{"formula": "clean (0001) surface of ruthenium", "case": "surface Ru atom (bonded to 9 Ru, and to Cl of the adsorbate; level with the adsorbate-free surface's top heavy atom; one of 6 alike) beside the adsorbed product of the step TiCl3* → TiCl2* + Cl* (earlier: TiCl4 dissociates at its bond to Cl), coverage 0.99 per nm²", "xc": "r2SCAN+rVV10", "remark": "the product may have lower forms", "shortest bond length Ru-Ru [Å]": 2.57, "longest bond length Ru-Ru [Å]": 2.75, "bond length Ru-Cl (to the adsorbate) [Å]": 2.48}